1. free pair of neutral krypton and tellurium atoms, lowest-energy spin-unrestricted solution found: scalar-relativistic r2SCAN N↑ − N↓ at 0.3 Å separation 4, N↑ − N↓ at 0.35 Å separation 4, N↑ − N↓ at 0.4 Å separation 2, N↑ − N↓ at 0.45 Å separation 4, N↑ − N↓ at 0.5 Å separation 4, N↑ − N↓ at 0.6 Å separation 4
2. Al3Li (space group Pm-3m), interstitial Cl: r2SCAN + defect scattering theory (remark: not checked against measurements; a host atom left its site as it relaxed) dρ_0/dc (c → 0) 11.0 μΩ cm per at.%
3. the reaction Mo((CH3)3CN)2(N(CH3)2)2* → Mo(CH3C(CH2)(CH3)N)((CH3)3CN)(N(CH3)2)2* + H* on Mo(110) precovered with 9.1 NH per nm², 1.75 nm² cell: rev-vdW-DF2 (remark: this method missed its lab check on clean surfaces' barriers; it may split as it lands; the layer rearranges into a higher form than its reference, and a lower one may exist; getting through the layer probably has a higher barrier) intrinsic activation energy of the surface step, from the adsorbed reactant 0.46 eV
4. gas-phase reaction PdCp(allyl) + H2 → Pd(allyl)H + CpH: CCSD(T)//PBE0-D3(BJ) (remark: not checked against measurements) enthalpy change of the reaction at 298 K 146.0 kJ/mol
5. Pca2₁ ZrO<sub>2</sub> with 12.5% V on cation sites and 6.25% N on anion sites, 0 GPa, Zr<sub>28</sub>V<sub>4</sub>O<sub>60</sub>N<sub>4</sub> quasirandom supercell, single configuration: DFT (LDA) (remark: a more distorted form of the stress-free polar phase is lower) average clamped static dielectric constant 31.8, ε<sub>aa</sub>(0) at fixed strain, a being the long axis 22.2, constant-strain static dielectric constant, b-axis component 35.8, κ along the polar axis c (static, fixed strain) 37.4
6. free pair of neutral zinc and silver atoms, lowest-lying state found, central collision (b = 0), energy in the centre-of-mass frame: scalar-relativistic PBE0 (remark: not checked against measurements) r<sub>min</sub> at 1 eV 1.996 Å, r<sub>min</sub> at 3 eV 1.833 Å, r<sub>min</sub> at 10 eV 1.601 Å, r<sub>min</sub> at 30 eV 1.365 Å, r<sub>min</sub> at 100 eV 1.102 Å, r<sub>min</sub> at 300 eV 0.855 Å
7. non-crystalline HfO<sub>2</sub> with 6.7 surface OH groups per square nanometer, HfCl4 adsorbed on a full inhibitor layer of pyrrole (bound by pyrrole + OH* → C4H4N* + H2O; 3.3 per nm²), less one molecule per cell,, simulation cell cross-section 1.19 nm²: HSE06-D3(BJ)//r2SCAN+rVV10 (remark: not checked against measurements; includes a rearrangement of the surface; one patch of a glass that a learned potential made) ΔE<sub>ads</sub> for the molecularly adsorbed state (negative = stable) -2.49 eV
8. gas-phase dissociative electron attachment e⁻ + Mo(iPr)F5 → Mo(iPr)F4⁻ + F: PBE0-D3(BJ)//ωB97X-D3(BJ) (remark: not checked against measurements) reaction threshold energy from thermochemistry at 0 K 0.68 eV